Relaxed structures from a DFT study of Bi on As's site at the Ga core of the Frank partial of vacancy type in GaAs (F-43m)

They can include metastable forms and reference structures, such as a clean host or a free molecule. Learned potentials proposed many of the starting structures, and made any amorphous part.

The defect in the dipole's cell (As307BiGa308), relaxed in r2SCAN:
616
Lattice="21.3215 -21.2769 -1.8854 20.0624 21.2769 1.9412 0 0 16.0337" pbc="T T T"
As 23.967 -11.873 0.05
Ga 26.286 -11.04 0.028
As 26.288 -8.583 0.033
Ga 28.534 -7.617 0.009
As 33.054 -7.457 0.027
Ga 7.87 -6.639 0.042
Ga 35.252 -6.262 0.043
As 28.512 -5.208 0.022
Ga 24.011 -4.545 0.041
As 7.918 -4.169 0.032
Ga 30.555 -3.882 0.035
As 35.273 -3.734 0.047
Ga 10.282 -3.617 -0.032
Ga 3.349 -2.952 0.028
As 24.105 -2.112 0.039
Ga 29.543 -1.7 0.038
Ga 26.368 -1.231 0.021
As 3.493 -0.466 0.042
As 37.705 -0.35 0.046
As 19.1 -18.333 0.09
Ga 21.49 -17.575 0.093
As 21.58 -15.113 0.072
Ga 23.938 -14.336 0.059
Ga 16.945 -14.099 0.077
As 17.002 -11.635 0.071
Ga 19.347 -10.947 0.065
Ga 12.433 -10.404 0.076
As 19.382 -8.498 0.063
As 12.458 -7.95 0.084
Ga 21.703 -7.754 0.053
Ga 14.823 -7.389 0.056
As 21.711 -5.309 0.053
As 14.852 -4.958 0.061
Ga 17.196 -4.327 0.066
Ga 37.631 -2.847 0.052
As 17.249 -1.909 0.089
Ga 19.563 -1.173 0.068
Ga 12.706 -0.596 0.096
Ga 14.957 2.117 0.216
As 12.602 1.735 0.872
Ga 9.47 7.569 1.785
As 7.357 6.186 1.937
As 14.092 7.655 1.923
As 9.529 10.026 1.875
As 16.304 11.026 1.949
Ga 11.68 11.332 1.91
Ga 20.973 15.107 1.942
Ga 27.457 -14.289 2.034
As 27.471 -11.788 2.04
Ga 29.684 -10.624 2.015
As 29.757 -8.162 2.031
Ga 25.15 -7.767 2.04
As 8.985 -7.57 2.04
Ga 31.888 -6.786 2.04
As 25.152 -5.317 2.042
Ga 27.411 -4.389 2.027
As 31.888 -4.275 2.04
As 4.508 -3.829 2.028
Ga 6.9 -3.163 2.035
Ga 34.052 -2.934 2.046
As 27.73 -1.959 2.031
Ga 22.998 -1.251 2.047
As 7.174 -0.648 2.024
As 34.065 -0.305 2.04
Ga 4.812 0.322 2.02
Ga 38.941 0.468 2.048
Ga 31.875 0.993 2.03
As 22.992 1.175 2.044
Ga 25.301 1.944 2.029
As 4.968 2.823 2.009
As 32.157 3.476 2.021
Ga 7.375 3.612 2.015
Ga 34.54 4.032 2.024
As 25.307 4.349 2.017
As 18.539 4.523 2.043
Ga 27.649 4.925 2.019
Ga 20.827 5.301 2.025
As 34.651 6.519 2.013
As 27.728 7.358 2.003
As 20.846 7.741 1.992
Ga 30.106 7.862 2.006
Ga 23.161 8.476 1.995
Ga 16.337 8.584 1.962
As 30.128 10.319 1.997
As 23.189 10.92 1.982
Ga 25.529 11.604 1.989
Ga 18.609 11.869 1.961
As 25.566 14.053 1.978
As 18.629 14.326 1.952
As 21.039 17.57 1.956
As 22.678 -18.402 2.102
Ga 17.934 -17.485 2.095
As 25.116 -15.145 2.066
As 18.061 -15.008 2.082
Ga 20.422 -14.275 2.078
As 20.479 -11.812 2.068
As 13.549 -11.335 2.07
Ga 22.814 -11.044 2.056
Ga 15.9 -10.714 2.073
As 22.841 -8.586 2.054
As 15.926 -8.265 2.074
Ga 18.272 -7.621 2.067
Ga 11.328 -6.964 2.056
As 18.297 -5.185 2.071
As 11.33 -4.479 2.068
Ga 20.611 -4.454 2.06
Ga 13.738 -4.113 2.066
As 20.691 -2.018 2.061
As 13.711 -1.718 2.076
Ga 16.087 -1.075 2.081
As 16.259 1.316 2.092
Ga 18.525 2.093 2.062
Ga 13.996 5.261 2.126
As 11.572 4.746 2.535
As 12.747 1.499 3.387
As 10.847 6.883 3.66
Ga 12.893 8.278 3.904
As 12.885 10.71 3.922
Ga 15.124 11.77 3.95
As 15.118 14.248 3.932
As 22.118 14.255 3.928
Ga 17.425 15.132 3.936
As 17.495 17.604 3.942
Ga 19.857 18.437 3.938
As 19.96 20.904 3.938
Ga 26.274 -11.04 4.045
As 26.281 -8.581 4.047
As 12.455 -7.936 4.044
Ga 28.512 -7.584 4.028
As 33.068 -7.47 4.042
Ga 7.897 -6.638 4.039
As 28.5 -5.186 4.038
Ga 24.014 -4.547 4.049
Ga 30.554 -3.879 4.042
As 35.277 -3.736 4.048
Ga 3.357 -2.955 4.022
Ga 29.543 -1.698 4.014
Ga 26.37 -1.233 4.045
As 3.5 -0.47 4
Ga 1.159 0.402 3.994
As 30.535 0.498 4.038
Ga 35.358 0.517 4.036
As 26.401 1.147 4.045
Ga 21.862 2.014 4.048
Ga 15.043 2.111 4.028
As 8.556 2.623 4.042
As 35.615 3.049 4.032
Ga 3.748 3.655 3.995
As 28.737 4.116 4.043
As 21.917 4.447 4.035
Ga 31.124 4.479 4.038
Ga 24.227 5.173 4.036
Ga 17.432 5.345 4.046
As 31.212 6.937 4.017
Ga 33.575 7.482 4.02
As 24.282 7.598 3.986
As 17.438 7.778 3.986
Ga 26.616 8.273 3.986
Ga 19.736 8.581 3.999
As 26.646 10.709 3.986
As 19.745 11.031 3.972
Ga 29.021 11.248 3.997
Ga 22.069 11.793 3.982
Ga 24.476 14.977 3.982
As 19.105 -18.34 4.102
Ga 21.492 -17.58 4.107
As 21.579 -15.117 4.085
Ga 23.935 -14.34 4.074
Ga 16.942 -14.103 4.082
As 23.96 -11.876 4.063
As 17.001 -11.639 4.075
Ga 19.347 -10.948 4.072
Ga 12.439 -10.391 4.059
As 19.382 -8.499 4.07
Ga 21.704 -7.755 4.06
Ga 14.818 -7.369 4.084
Ga 35.267 -6.264 4.057
As 21.713 -5.311 4.061
As 14.841 -4.933 4.094
Ga 17.191 -4.324 4.076
As 7.908 -4.159 4.064
Ga 37.633 -2.846 4.058
As 24.106 -2.113 4.053
As 17.249 -1.906 4.066
Ga 19.562 -1.168 4.056
Ga 12.712 -0.785 4.136
As 37.708 -0.349 4.052
Ga 8.255 0.124 4.144
As 19.563 1.262 4.091
As 15.171 4.504 4.087
Ga 10.275 -3.638 4.174
Ga 11.03 3.094 4.25
As 10.356 -1.218 4.815
Ga 28.614 1.826 4.8
Ga 9.557 7.327 5.786
As 9.596 9.875 5.832
Ga 20.876 15.162 5.822
As 7.346 6.149 5.9
As 13.989 7.522 5.937
Ga 11.682 11.31 5.925
As 18.576 14.309 5.935
As 21.025 17.604 5.934
Ga 27.492 -14.31 6.047
As 27.487 -11.804 6.036
Ga 29.714 -10.669 5.957
As 29.77 -8.191 6.004
Ga 31.886 -6.784 6.038
Ga 27.41 -4.38 6.046
As 31.889 -4.27 6.046
As 4.506 -3.805 6.041
As 27.748 -1.952 6.046
As 34.126 -0.336 6.049
Ga 4.667 0.342 6.031
Ga 31.934 0.872 6.039
Ga 25.225 1.908 6.04
As 4.951 2.825 5.999
As 32.153 3.412 6.03
Ga 7.375 3.603 6.017
Ga 34.525 4.023 6.034
As 25.345 4.335 6.028
Ga 27.673 5.059 6.024
Ga 20.809 5.285 6.041
As 34.648 6.511 6.026
As 27.712 7.457 6.011
As 20.858 7.726 5.998
Ga 30.108 7.884 6.015
Ga 23.182 8.444 5.983
Ga 16.245 8.512 5.978
As 30.135 10.337 6.007
As 23.204 10.875 5.963
As 16.278 10.978 5.96
Ga 25.539 11.582 6
Ga 18.589 11.84 5.969
As 25.61 14.039 5.966
As 22.69 -18.401 6.115
Ga 17.931 -17.484 6.101
As 25.134 -15.146 6.075
As 18.057 -15.006 6.089
Ga 20.418 -14.274 6.086
As 20.476 -11.811 6.077
As 13.538 -11.314 6.077
Ga 22.81 -11.041 6.067
Ga 15.898 -10.727 6.079
As 22.84 -8.584 6.064
As 15.927 -8.284 6.076
Ga 25.148 -7.762 6.052
As 8.983 -7.571 6.061
Ga 18.27 -7.626 6.075
Ga 11.366 -7.09 6.077
As 25.153 -5.312 6.054
As 18.293 -5.192 6.077
As 11.414 -4.662 6.084
Ga 20.606 -4.46 6.065
Ga 13.749 -4.01 6.101
Ga 6.864 -3.13 6.065
Ga 34.069 -2.95 6.054
As 20.663 -2.026 6.067
As 13.859 -1.567 6.143
Ga 22.974 -1.261 6.055
Ga 16.208 -1.034 6.088
As 6.938 -0.61 6.085
Ga 38.957 0.456 6.059
As 22.946 1.165 6.051
As 16.058 1.368 6.134
Ga 18.39 2.106 6.079
As 18.508 4.531 6.07
Ga 13.896 5.074 6.072
As 12.107 3.43 6.386
As 10.386 -1.183 7.342
Ga 28.614 1.828 7.273
As 10.703 6.863 7.843
Ga 12.829 8.2 7.936
As 12.872 10.662 7.935
Ga 26.286 -11.04 8.045
As 26.29 -8.583 8.049
Ga 28.536 -7.617 8.024
As 33.063 -7.457 8.048
As 28.513 -5.208 8.038
As 7.923 -4.167 8.048
Ga 10.285 -3.613 7.987
Ga 26.367 -1.228 8.038
Ga 8.344 0.222 7.967
Ga 1.157 0.403 8.037
As 30.534 0.499 8.038
As 26.402 1.151 8.034
As 8.587 2.83 8.047
As 35.615 3.046 8.038
Ga 3.768 3.655 8.005
As 28.736 4.123 8.012
As 21.924 4.446 8.04
Ga 31.124 4.48 8.018
Ga 24.23 5.184 8.015
As 31.211 6.939 8.018
Ga 33.571 7.497 8.024
As 24.272 7.612 8.013
As 17.428 7.757 7.981
Ga 26.611 8.268 8.033
Ga 19.718 8.549 7.992
As 26.645 10.702 8.012
As 19.717 10.987 7.981
Ga 29.017 11.25 8.01
Ga 22.072 11.605 7.991
Ga 15.108 11.756 7.957
As 15.136 14.243 7.951
Bi 22.109 14.249 7.979
Ga 24.64 15.017 7.988
Ga 17.455 15.135 7.963
As 17.497 17.605 7.955
Ga 19.868 18.405 7.965
As 19.992 20.884 7.956
As 19.1 -18.332 8.108
Ga 21.49 -17.575 8.11
As 21.581 -15.113 8.089
Ga 23.938 -14.335 8.076
Ga 16.944 -14.099 8.093
As 23.968 -11.873 8.066
As 17.001 -11.634 8.087
Ga 19.346 -10.947 8.081
Ga 12.432 -10.402 8.095
As 19.38 -8.497 8.079
As 12.452 -7.948 8.107
Ga 21.701 -7.753 8.069
Ga 14.819 -7.389 8.076
Ga 7.903 -6.641 8.08
Ga 35.265 -6.262 8.067
As 21.71 -5.309 8.069
As 14.85 -4.958 8.078
Ga 24.01 -4.544 8.057
Ga 17.195 -4.327 8.084
Ga 30.556 -3.883 8.051
As 35.277 -3.735 8.067
Ga 3.356 -2.953 8.053
Ga 37.634 -2.847 8.076
As 24.104 -2.111 8.056
As 17.249 -1.909 8.106
Ga 29.544 -1.7 8.05
Ga 19.563 -1.174 8.085
Ga 12.707 -0.596 8.113
As 3.495 -0.466 8.06
As 37.709 -0.351 8.066
Ga 35.358 0.515 8.061
As 19.57 1.257 8.053
Ga 21.867 2.013 8.056
As 15.105 4.512 8.117
Ga 17.379 5.332 8.08
Ga 14.953 2.111 8.234
Ga 10.73 4.359 8.159
As 12.599 1.733 8.89
Ga 9.47 7.569 9.803
As 14.089 7.653 9.941
As 9.531 10.027 9.892
Ga 11.682 11.332 9.928
Ga 29.684 -10.624 10.031
As 29.757 -8.162 10.047
Ga 27.411 -4.388 10.042
Ga 6.901 -3.162 10.049
As 27.73 -1.957 10.046
As 7.175 -0.647 10.038
Ga 4.813 0.322 10.038
Ga 31.874 0.993 10.046
Ga 25.299 1.948 10.049
As 4.968 2.823 10.027
As 32.156 3.476 10.038
Ga 7.375 3.611 10.036
Ga 34.539 4.033 10.04
As 25.304 4.354 10.04
Ga 27.648 4.925 10.037
Ga 20.826 5.297 10.044
As 7.357 6.186 9.955
As 34.651 6.519 10.029
As 27.727 7.358 10.022
As 20.846 7.734 10.01
Ga 30.104 7.864 10.024
Ga 23.172 8.443 10.033
Ga 16.334 8.581 9.98
As 30.127 10.321 10.016
As 23.204 10.876 10.026
As 16.303 11.024 9.967
Ga 25.534 11.602 10.002
Ga 18.611 11.863 9.986
As 25.61 14.053 10.019
As 18.588 14.325 9.999
As 21.027 17.61 10.003
As 22.68 -18.396 10.121
Ga 17.934 -17.484 10.112
As 25.117 -15.143 10.084
As 18.061 -15.007 10.097
Ga 20.421 -14.273 10.094
Ga 27.458 -14.287 10.052
As 20.478 -11.811 10.084
As 27.472 -11.787 10.056
As 13.549 -11.335 10.088
Ga 22.814 -11.043 10.072
Ga 15.9 -10.714 10.09
As 22.841 -8.586 10.069
As 15.926 -8.265 10.091
Ga 25.15 -7.767 10.055
As 8.984 -7.57 10.087
Ga 18.272 -7.621 10.084
Ga 11.327 -6.964 10.088
Ga 31.888 -6.786 10.056
As 25.152 -5.316 10.058
As 18.297 -5.185 10.088
As 11.33 -4.48 10.088
Ga 20.611 -4.454 10.077
As 31.888 -4.275 10.056
Ga 13.738 -4.114 10.085
As 4.508 -3.829 10.053
Ga 34.052 -2.934 10.064
As 20.691 -2.018 10.079
As 13.71 -1.719 10.093
Ga 22.998 -1.25 10.065
Ga 16.087 -1.077 10.099
As 34.065 -0.305 10.057
Ga 38.941 0.468 10.071
As 22.991 1.176 10.061
As 16.258 1.314 10.109
Ga 18.525 2.09 10.079
As 18.538 4.519 10.061
Ga 13.993 5.259 10.144
Ga 20.886 15.171 10.131
As 11.569 4.745 10.552
As 12.746 1.498 11.404
As 10.846 6.882 11.679
Ga 12.893 8.277 11.923
As 12.886 10.71 11.941
Ga 28.51 -7.584 12.042
Ga 3.349 -2.955 12.047
Ga 29.543 -1.698 12.034
As 3.499 -0.47 12.017
Ga 1.161 0.411 12.019
Ga 15.043 2.11 12.045
As 35.615 3.05 12.048
Ga 3.75 3.657 12.013
As 31.212 6.937 12.034
Ga 33.575 7.482 12.036
As 24.282 7.598 12.033
As 17.438 7.778 12.003
Ga 26.616 8.273 12.006
Ga 19.736 8.581 12.013
As 26.646 10.708 12.004
As 19.745 11.031 11.995
Ga 29.021 11.248 12.019
Ga 15.124 11.769 11.97
Ga 22.069 11.793 12.002
As 15.118 14.248 11.971
As 22.119 14.255 12.034
Ga 24.476 14.977 12.002
Ga 17.425 15.131 11.992
As 17.495 17.603 11.971
Ga 19.857 18.437 11.993
As 19.96 20.905 11.976
As 19.105 -18.337 12.118
Ga 21.491 -17.575 12.123
As 21.578 -15.113 12.101
Ga 23.935 -14.339 12.091
Ga 16.943 -14.103 12.099
As 23.959 -11.875 12.08
As 17.002 -11.639 12.091
Ga 26.273 -11.039 12.061
Ga 19.347 -10.948 12.089
Ga 12.44 -10.392 12.078
As 26.279 -8.58 12.062
As 19.383 -8.499 12.086
As 12.46 -7.938 12.067
Ga 21.705 -7.755 12.076
As 33.059 -7.47 12.063
Ga 14.822 -7.37 12.104
Ga 7.863 -6.636 12.077
Ga 35.254 -6.263 12.082
As 21.714 -5.31 12.078
As 28.499 -5.186 12.054
As 14.843 -4.933 12.112
Ga 24.015 -4.547 12.065
Ga 17.192 -4.324 12.094
As 7.902 -4.162 12.08
Ga 30.553 -3.88 12.057
As 35.273 -3.735 12.068
Ga 37.63 -2.846 12.082
As 24.106 -2.113 12.07
As 17.249 -1.906 12.084
Ga 19.562 -1.168 12.074
Ga 26.371 -1.233 12.062
As 37.704 -0.349 12.072
As 30.535 0.499 12.055
Ga 35.355 0.518 12.054
As 26.401 1.147 12.063
As 19.563 1.262 12.109
Ga 21.862 2.014 12.067
As 8.554 2.615 12.062
As 28.737 4.116 12.06
As 21.917 4.447 12.055
As 15.171 4.504 12.104
Ga 31.124 4.479 12.054
Ga 24.227 5.174 12.067
Ga 17.432 5.345 12.062
Ga 10.271 -3.642 12.193
Ga 12.71 -0.788 12.152
Ga 8.247 0.113 12.165
Ga 11.028 3.092 12.267
As 10.353 -1.222 12.833
Ga 28.614 1.826 12.816
Ga 9.556 7.327 13.803
As 9.594 9.875 13.849
As 7.345 6.148 13.918
Ga 11.68 11.309 13.943
Ga 29.712 -10.669 13.974
As 29.763 -8.191 14.021
Ga 4.665 0.341 14.047
As 4.952 2.823 14.016
As 32.153 3.412 14.046
Ga 7.375 3.601 14.034
Ga 27.674 5.059 14.043
As 34.649 6.511 14.042
As 13.993 7.525 13.955
As 27.714 7.457 14.031
As 20.858 7.733 14.015
Ga 30.11 7.882 14.033
Ga 16.249 8.515 13.997
Ga 23.171 8.477 14.021
As 30.136 10.335 14.026
As 23.19 10.919 14.006
As 16.279 10.979 13.979
Ga 25.534 11.585 14.013
Ga 18.588 11.846 13.994
As 25.565 14.039 14.007
As 18.619 14.31 13.983
Ga 20.965 15.099 14.013
As 21.037 17.564 13.981
As 22.691 -18.395 14.129
Ga 17.931 -17.483 14.117
As 25.135 -15.145 14.092
As 18.057 -15.005 14.106
Ga 20.417 -14.273 14.103
Ga 27.491 -14.309 14.064
As 20.476 -11.81 14.094
As 27.485 -11.804 14.053
As 13.54 -11.316 14.094
Ga 22.811 -11.041 14.084
Ga 15.9 -10.728 14.096
As 22.84 -8.583 14.081
As 15.933 -8.285 14.093
Ga 25.148 -7.762 14.068
As 8.977 -7.574 14.078
Ga 18.274 -7.627 14.092
Ga 11.362 -7.091 14.094
Ga 31.874 -6.784 14.054
As 25.153 -5.312 14.071
As 18.294 -5.192 14.094
As 11.413 -4.663 14.101
Ga 20.607 -4.46 14.082
Ga 27.411 -4.381 14.062
As 31.885 -4.269 14.062
Ga 13.749 -4.011 14.118
As 4.468 -3.847 14.058
Ga 6.837 -3.166 14.081
Ga 34.064 -2.948 14.071
As 20.664 -2.027 14.085
As 27.749 -1.954 14.061
Ga 22.975 -1.262 14.072
Ga 16.207 -1.033 14.105
As 6.924 -0.635 14.101
As 34.124 -0.334 14.065
Ga 38.955 0.459 14.076
Ga 31.933 0.873 14.056
As 22.946 1.164 14.068
Ga 25.226 1.904 14.059
Ga 18.391 2.108 14.097
Ga 34.525 4.023 14.051
As 25.348 4.331 14.051
As 18.51 4.535 14.087
Ga 13.901 5.077 14.09
Ga 20.81 5.29 14.059
As 13.858 -1.567 14.16
As 16.058 1.369 14.151
As 12.109 3.437 14.4
Ga 28.615 1.827 15.289
As 10.384 -1.186 15.359
As 10.703 6.862 15.859
Ga 8.334 0.209 15.98
Ga 1.159 0.412 16.046
Ga 3.769 3.657 16.021
As 28.738 4.121 16.029
Ga 31.126 4.479 16.035
Ga 24.228 5.187 16.032
As 31.214 6.937 16.035
Ga 33.573 7.495 16.041
As 24.272 7.618 16.03
As 17.447 7.779 15.998
Ga 12.829 8.2 15.953
Ga 19.741 8.583 16.009
As 12.871 10.662 15.952
As 26.64 10.706 16.029
As 19.748 11.031 15.997
Ga 29.012 11.247 16.027
Ga 15.106 11.757 15.973
Ga 22.074 11.789 16.007
As 15.132 14.244 15.968
As 22.114 14.244 15.997
Ga 24.463 14.959 16.004
Ga 17.453 15.129 15.98
As 17.499 17.603 15.972
Ga 19.875 18.409 15.982
As 19.99 20.887 15.973
As 30.534 0.498 16.055
Ga 35.356 0.516 16.077
As 26.404 1.146 16.051
As 19.57 1.258 16.07
Ga 21.867 2.014 16.073
As 8.586 2.823 16.061
As 35.615 3.047 16.055
As 21.924 4.448 16.057
As 15.113 4.521 16.134
Ga 17.389 5.349 16.096
Ga 26.612 8.272 16.05
Ga 10.73 4.356 16.177
